Crystal, Symmetry, Case, Theory, Remark, Result
"pseudomorphic Mo on TiN(111), θ_O = 1 ML on the sites of the next N plane", -, 3 atomic layers thick, r2SCAN+rVV10, an idealized termination, "electron work function 4.50 eV; shortest adlayer–O(substrate) interatomic distance, first adlayer 2.09 Å; net Bader charge per atom of the first layer 0.33 e; absolute value of the Hirshfeld-projected spin moment per atom, top layer 0.00 μB; d-band center of the topmost atomic layer (E_F = 0) -0.19 eV"
tetragonal Si2W, "I4/mmm, tetragonal", "suspended 1.65 nm diameter [100]-oriented nanowire, 51 atoms per unit cell, composition W17Si34", RPBE on rescaled r2SCAN geometries, this method missed its lab check on elements' work functions, Φ 4.46 eV